| compound | symmetry | functional | Psp [μC/cm2] | experiment |
|---|---|---|---|---|
| BaZnF4 | Cmc21 | r2SCAN+rVV10, at 0 K, by one route | 9.2 | spontaneous polarisation = 9.7 μC/cm² |
| magnesium zinc sulfide MgZn4S5 | Cmc21, no. 36 | r2SCAN, at 0 K, by one route | 61.6 | - |
| lutetium aluminum oxide Lu3AlO6 | Cmc21, no. 36 | r2SCAN+rVV10, at 0 K, by one route | 36.9 | - |
| potassium gadolinium iodide K3GdI6 | C2, no. 5 | r2SCAN+rVV10, at 0 K, by one route | 3.6 | - |
| strontium iron oxide Sr2Fe2O5 | Ima2, no. 46 | r2SCAN+U+rVV10, at 0 K, by one route | 32.8 | - |
| potassium manganese bromide K2MnBr5 | I4mm, no. 107 | r2SCAN+rVV10, at 0 K, by one route | 18.5 | - |
| BiScO3 (bismuth scandate) | R3c, no. 161 | r2SCAN, at 0 K, by one route | 108.5 | - |
| AgHg2InS4 | Pmn21 | r2SCAN, at 0 K, by one route | 53.1 | - |
| R-phase BFO | - | r2SCAN+U+rVV10, at 0 K, by one route | 99.1 | spontaneous polarisation = 100 μC/cm² |
| silver zinc indium telluride AgZn2InTe4 | I-42m, no. 121 | r2SCAN+rVV10, at 0 K, by one route | 0 | - |
| CdBeS2 | Pna21 | r2SCAN, at 0 K, by one route | 64.5 | - |
| yttrium gallium oxide Y3GaO6 | Cmc21, no. 36 | r2SCAN+rVV10, at 0 K, by one route | 32.8 | - |